Simulation summary

crystal; symmetry; case; theory; remark; result; observed
CoAg7; Fm-3m, no. 225; -; DFT-HSE06; not the ground state; "near-Fermi-level density of states (DOS, window half-width ≈ 0.2 eV) 0.264 states/eV per atom; spin polarization P close to the Fermi level 0.39 %; largest local spin magnetic moment μ_spin 2.100 Bohr magnetons"; -
Fe3Sn2; R-3m; +2% uniaxial strain along [0001]; DFT-r2SCAN; -; "near-Fermi-level density of states (DOS, window half-width ≈ 0.2 eV) 0.523 states/eV per atom; spin polarization P close to the Fermi level -22.15 %; largest local spin magnetic moment μ_spin 2.496 Bohr magnetons"; unstrained Fe3Sn2 (rhombohedral, R-3m): ordered moment = 2.02 μB (for Fe, 4.2 K)
Co2NiCu2Al5; Cm, no. 8; -; DFT-r2SCAN; -; atomic volume 13.0 Å3/atom; -
CrCu3Te4; P-43m, no. 215; -; DFT (LDA); doubtful: it includes the strain energy of another functional's geometry; enthalpy of formation -0.04 eV atom⁻¹; -